{"compound": "tetragonal CsPrTa2O7(0 0 1) slab", "space_group": "P4/mmm, #123", "method": "r2SCAN", "remark": "may be polar", "specific surface energy [J/m2]": 1.4}
{"compound": "rhombohedral Sb2TeS2(01-18) slab", "space_group": "R3m, #160", "method": "r2SCAN+rVV10", "specific surface energy [J/m2]": 0.3}
{"compound": "tetragonal ZnInGaSe4(1 0 1) slab", "space_group": "I-4, #82", "method": "r2SCAN+rVV10", "specific surface energy [J/m2]": 0.6}
{"compound": "tetragonal InSn2I5(1 1 1) slab", "space_group": "I4/mcm, #140", "method": "r2SCAN+rVV10", "specific surface energy [J/m2]": 0.2}
{"compound": "Nb2VCo3", "space_group": "P63/mmc", "system": "(21-30) surface", "method": "r2SCAN", "specific surface energy [J/m2]": 2.9}
{"compound": "monoclinic Ca3WO6(1 0 -2) slab", "space_group": "P21/c, #14", "method": "r2SCAN+rVV10", "remark": "perhaps lowered by a distortion", "specific surface energy [J/m2]": 1.3}
{"compound": "SrNbO3", "space_group": "Pnma", "system": "(010) surface", "method": "r2SCAN", "specific surface energy [J/m2]": 1.3}
{"compound": "trigonal HoAl3Cl12(10-10) slab", "space_group": "P3112, #151", "method": "r2SCAN+rVV10", "specific surface energy [J/m2]": 0.1}